First-principles data

harmonic transition-state theory on optB88-vdW//rev-vdW-DF2 gives CH₃N_ad → CH₂N_ad + H_ad on PtSi (011) (Si-terminated, axes b < a < c) (remark: the same calculation in rev-vdW-DF2 missed its lab check on barriers; the surface itself rearranges) a log10 of the forward rate constant in s⁻¹ (200 °C) of 7.7, a log10 of the forward rate constant in s⁻¹ (300 °C) of 8.6 and a log10 of the forward rate constant in s⁻¹ (400 °C) of 9.3. harmonic transition-state theory on optB88-vdW//rev-vdW-DF2 gives the fragmentation of adsorbed CHCHC into CHC and CH adspecies on Si-terminated t-MoSi₂(112) (remark: the same calculation in rev-vdW-DF2 missed its lab check on barriers; a much lower path may exist) a log10 of the forward rate constant in s⁻¹ (200 °C) of -11.9, a log10 of the forward rate constant in s⁻¹ (300 °C) of -7.5 and a log10 of the forward rate constant in s⁻¹ (400 °C) of -4.4. harmonic transition-state theory on r2SCAN+rVV10//rev-vdW-DF2 gives CHNH₂* dissociation into NH₂* and CH* on Rh(111) (remark: the same calculation in rev-vdW-DF2 missed its lab check on barriers; the slab's lower magnetic state isn't used) a log10 of the forward rate constant in s⁻¹ (200 °C) of 3.1, a log10 of the forward rate constant in s⁻¹ (300 °C) of 4.9, a log10 of the forward rate constant in s⁻¹ (400 °C) of 6.3 and a log10 of the backward rate constant in s⁻¹ (300 °C, per site at unit coverages) of -0.5. harmonic transition-state theory on RPBE//rev-vdW-DF2 predicts that CHCCHC* → 2 CHC* on Ru(10-15) has a log10 of the forward rate constant in s⁻¹ (200 °C) of 2.5, a log10 of the forward rate constant in s⁻¹ (300 °C) of 4.5, a log10 of the forward rate constant in s⁻¹ (400 °C) of 5.9 and a log10 of the backward rate constant in s⁻¹ (300 °C, per site at unit coverages) of -5.4. harmonic transition-state theory on r2SCAN+rVV10//rev-vdW-DF2 predicts that HCN_ads → CN_ads + H_ads on aluminum-terminated Al₃Ta(110) (remark: the same calculation in rev-vdW-DF2 missed its lab check on barriers) has a log10 of the forward rate constant in s⁻¹ (200 °C) of 3.1, a log10 of the forward rate constant in s⁻¹ (300 °C) of 4.9, a log10 of the forward rate constant in s⁻¹ (400 °C) of 6.2, a log10 of the backward rate constant in s⁻¹ (300 °C, per site at unit coverages) of 7.4 and a log10 of the reaction probability per collision from the gas (300 °C) of -0.5. harmonic transition-state theory on rev-vdW-DF2 gives NH_ads → H_ads + N_ads on Al₃Sc(111), Al/Sc-terminated (remark: this method missed its lab check on barriers) a log10 of the forward rate constant in s⁻¹ (200 °C) of -3.6, a log10 of the forward rate constant in s⁻¹ (300 °C) of -0.6, a log10 of the forward rate constant in s⁻¹ (400 °C) of 1.4 and a log10 of the backward rate constant in s⁻¹ (300 °C, per site at unit coverages) of 2.0. harmonic transition-state theory on rev-vdW-DF2 predicts that SiBr₃Cl_ads → SiBr₃_ads + Cl_ads on silicon-terminated TaSi₂(10-12) (remark: this method missed its lab check on barriers; only an estimate, as no saddle converged) has a log10 of the forward rate constant in s⁻¹ (200 °C) of 5.7, a log10 of the forward rate constant in s⁻¹ (300 °C) of 6.9, a log10 of the forward rate constant in s⁻¹ (400 °C) of 7.7, a log10 of the backward rate constant in s⁻¹ (300 °C, per site at unit coverages) of -4.2 and a log10 of the reaction probability per collision from the gas (300 °C) of -6.1. harmonic transition-state theory on rev-vdW-DF2 gives the reaction Co(CH3NC(CH3)NCH2)* → Co* + CH3NC(CH3)NCH2* on Co/Si-terminated CoSi(100) precovered with 6.8 SiCl per nm² (1.17 nm² cell) (remark: this method missed its lab check on clean surfaces' barriers; the layer has a lower arrangement that the search missed; the saddle has no imaginary mode on a rigid slab; the layer rearranges into a lower form than its reference) a log10 of the forward rate constant in s⁻¹ (200 °C) of 10.5, a log10 of the forward rate constant in s⁻¹ (300 °C) of 10.8 and a log10 of the forward rate constant in s⁻¹ (400 °C) of 11.1. harmonic transition-state theory on r2SCAN+rVV10//rev-vdW-DF2 gives the reaction AlH(CH3)* → AlH* + CH3* on Al/Co-terminated CoAl(110) (remark: the same calculation in rev-vdW-DF2 missed its lab check on barriers; the slab's lower magnetic state isn't used) a log10 of the forward rate constant in s⁻¹ (200 °C) of -6.8, a log10 of the forward rate constant in s⁻¹ (300 °C) of -3.5, a log10 of the forward rate constant in s⁻¹ (400 °C) of -1.1 and a log10 of the backward rate constant in s⁻¹ (300 °C, per site at unit coverages) of 3.3. harmonic transition-state theory on optB88-vdW//rev-vdW-DF2 predicts that SiI₂CH₂CHCH₂(ads) → CH₂CHCH₂(ads) + SiI₂(ads) on IrSi(011) with Si termination, axes b < a < c (remark: the same calculation in rev-vdW-DF2 missed its lab check on barriers) has a log10 of the forward rate constant in s⁻¹ (200 °C) of -0.2, a log10 of the forward rate constant in s⁻¹ (300 °C) of 2.3, a log10 of the forward rate constant in s⁻¹ (400 °C) of 4.0 and a log10 of the backward rate constant in s⁻¹ (300 °C, per site at unit coverages) of -0.5. harmonic transition-state theory on RPBE//rev-vdW-DF2 predicts that the reaction CH2CCHCC* → CHCCHCC* + H* on Al/Ni-terminated NiAl(110) has a log10 of the forward rate constant in s⁻¹ (200 °C) of 1.7, a log10 of the forward rate constant in s⁻¹ (300 °C) of 3.7, a log10 of the forward rate constant in s⁻¹ (400 °C) of 5.2 and a log10 of the backward rate constant in s⁻¹ (300 °C, per site at unit coverages) of 7.8. harmonic transition-state theory on optB88-vdW//rev-vdW-DF2 predicts that the dissociation of adsorbed MoOBr₂ into adsorbed MoBr₂ and O on Mo(110) (remark: the same calculation in rev-vdW-DF2 missed its lab check on barriers; the saddle has no imaginary mode on a rigid slab; the barrier may be too low, as DFT didn't follow the whole path) has a log10 of the forward rate constant in s⁻¹ (200 °C) of 12.3, a log10 of the forward rate constant in s⁻¹ (300 °C) of 12.3, a log10 of the forward rate constant in s⁻¹ (400 °C) of 12.2 and a log10 of the backward rate constant in s⁻¹ (300 °C, per site at unit coverages) of 5.7. harmonic transition-state theory on r2SCAN+rVV10//rev-vdW-DF2 gives hfac* + N₂H₄* → Hhfac* + NH₂NH* on Ir(111) (Hhfac: hexafluoroacetylacetone (enol), hfac: hexafluoroacetylacetonate) (remark: the same calculation in rev-vdW-DF2 missed its lab check on barriers; a lower minimum lies just before the saddle) a log10 of the forward rate constant in s⁻¹ (200 °C, per site at unit coverages) of 13.0, a log10 of the forward rate constant in s⁻¹ (300 °C, per site at unit coverages) of 13.1 and a log10 of the forward rate constant in s⁻¹ (400 °C, per site at unit coverages) of 13.0. harmonic transition-state theory on rev-vdW-DF2 predicts that the reaction BOC(CH3)(CHC(CH3)(O))* → acac* + B* on Cu(111) (acac: acetylacetonate) (remark: this method missed its lab check on barriers) has a log10 of the forward rate constant in s⁻¹ (200 °C) of -9.2, a log10 of the forward rate constant in s⁻¹ (300 °C) of -5.4, a log10 of the forward rate constant in s⁻¹ (400 °C) of -2.7 and a log10 of the backward rate constant in s⁻¹ (300 °C, per site at unit coverages) of 9.9. harmonic transition-state theory on r2SCAN+rVV10//rev-vdW-DF2 gives the reaction CuI* → Cu* + I* on Al-terminated θ-CuAl2(001) precovered with 10.9 Al per nm² (slab cell with a surface area of 1.46 nm²) (remark: the same calculation in rev-vdW-DF2 missed its lab check on clean surfaces' barriers; an adsorbed state may be short-lived; it may split as it lands; the saddle has no imaginary mode on a rigid slab) a log10 of the forward rate constant in s⁻¹ (200 °C) of 11.2, a log10 of the forward rate constant in s⁻¹ (300 °C) of 11.4 and a log10 of the forward rate constant in s⁻¹ (400 °C) of 11.6. harmonic transition-state theory on rev-vdW-DF2 gives HI_ads → H_ads + I_ads on NiSi(111), Ni/Si-terminated (remark: this method missed its lab check on barriers; the saddle is mainly another motion than the bond's breaking) a log10 of the forward rate constant in s⁻¹ (200 °C) of 12.2, a log10 of the forward rate constant in s⁻¹ (300 °C) of 12.3, a log10 of the forward rate constant in s⁻¹ (400 °C) of 12.3, a log10 of the backward rate constant in s⁻¹ (300 °C, per site at unit coverages) of -3.1 and a log10 of the reaction probability per collision from the gas (300 °C) of -0.1. harmonic transition-state theory on optB88-vdW//rev-vdW-DF2 gives CHOH_ads → HCO_ads + H_ads on aluminum-terminated Al₃Ti(110) (remark: the same calculation in rev-vdW-DF2 missed its lab check on barriers) a log10 of the forward rate constant in s⁻¹ (200 °C) of 8.1, a log10 of the forward rate constant in s⁻¹ (300 °C) of 8.9, a log10 of the forward rate constant in s⁻¹ (400 °C) of 9.4 and a log10 of the backward rate constant in s⁻¹ (300 °C, per site at unit coverages) of 2.6. harmonic transition-state theory on rev-vdW-DF2 predicts that the dissociation of adsorbed CHCHCHCHCHC into adsorbed CHCHCCHCHC and H on Ni(111) (remark: this method missed its lab check on barriers) has a log10 of the forward rate constant in s⁻¹ (200 °C) of 8.1, a log10 of the forward rate constant in s⁻¹ (300 °C) of 9.1, a log10 of the forward rate constant in s⁻¹ (400 °C) of 9.8 and a log10 of the backward rate constant in s⁻¹ (300 °C, per site at unit coverages) of 8.3. harmonic transition-state theory on rev-vdW-DF2 gives transfer of one I atom from adsorbed cyclo[CH(SiI₃)CHCHCHCH] to the surface, giving cyclo[CH(SiI₂)CHCHCHCH]*, on the silicon-terminated (111) facet of NiSi₂ (remark: this method missed its lab check on barriers) a log10 of the forward rate constant in s⁻¹ (200 °C) of 5.8, a log10 of the forward rate constant in s⁻¹ (300 °C) of 7.1, a log10 of the forward rate constant in s⁻¹ (400 °C) of 8.0, a log10 of the backward rate constant in s⁻¹ (300 °C, per site at unit coverages) of -1.6 and a log10 of the reaction probability per collision from the gas (300 °C) of 0.0. harmonic transition-state theory on rev-vdW-DF2 predicts that the reaction Ti(NH)I* → TiNI* + H* on N/Ti-terminated TiN(100) (remark: this method missed its lab check on barriers; the barrier may be too low, as DFT didn't follow the whole path) has a log10 of the forward rate constant in s⁻¹ (200 °C) of 3.8, a log10 of the forward rate constant in s⁻¹ (300 °C) of 5.3, a log10 of the forward rate constant in s⁻¹ (400 °C) of 6.4 and a log10 of the backward rate constant in s⁻¹ (300 °C, per site at unit coverages) of 12.9. harmonic transition-state theory on optB88-vdW//rev-vdW-DF2 predicts that the formation of Mo(NH₂)F₄* and H* from Mo(NH₃)F₄* on the Mo/N-terminated β-Mo₂N(001) slab (remark: the same calculation in rev-vdW-DF2 missed its lab check on barriers) has a log10 of the forward rate constant in s⁻¹ (200 °C) of 1.9, a log10 of the forward rate constant in s⁻¹ (300 °C) of 3.6, a log10 of the forward rate constant in s⁻¹ (400 °C) of 4.8 and a log10 of the backward rate constant in s⁻¹ (300 °C, per site at unit coverages) of -0.1. harmonic transition-state theory on r2SCAN+rVV10//rev-vdW-DF2 predicts that the reaction Me-amd* → CH3NC(CH3)NCH2* + H* on Ni-terminated δ-Ni2Si(100) (axes b < a < c) (Me-amd: N,N'-dimethylacetamidinate) (remark: the same calculation in rev-vdW-DF2 missed its lab check on barriers) has a log10 of the forward rate constant in s⁻¹ (200 °C) of 5.7, a log10 of the forward rate constant in s⁻¹ (300 °C) of 7.0, a log10 of the forward rate constant in s⁻¹ (400 °C) of 7.9 and a log10 of the backward rate constant in s⁻¹ (300 °C, per site at unit coverages) of 7.0. harmonic transition-state theory on RPBE//rev-vdW-DF2 predicts that H₂O* + O* → 2 OH* on the Co/Si-terminated CoSi₂(110) surface has a log10 of the forward rate constant in s⁻¹ (200 °C, per site at unit coverages) of 8.8, a log10 of the forward rate constant in s⁻¹ (300 °C, per site at unit coverages) of 9.2, a log10 of the forward rate constant in s⁻¹ (400 °C, per site at unit coverages) of 9.5 and a log10 of the backward rate constant in s⁻¹ (300 °C, per site at unit coverages) of 9.5. harmonic transition-state theory on rev-vdW-DF2 gives the reaction Ta(CH3O)* → Ta* + CH3O* on N-terminated ε-TaN(10-11) (remark: this method missed its lab check on barriers) a log10 of the forward rate constant in s⁻¹ (200 °C) of -1.1, a log10 of the forward rate constant in s⁻¹ (300 °C) of 1.1, a log10 of the forward rate constant in s⁻¹ (400 °C) of 2.7 and a log10 of the backward rate constant in s⁻¹ (300 °C, per site at unit coverages) of 6.7.